Computed values

Q: What does AM05 give for Y<sub>16</sub>Sc<sub>3</sub>Al<sub>5</sub>O<sub>36</sub> (#1) (remark: doubtful: it includes the strain energy of another functional's geometry)?
A: The energy of mixing from Y4Al2O9 and Y4Sc2O9 in the P21/c structure is 13.94 meV/atom.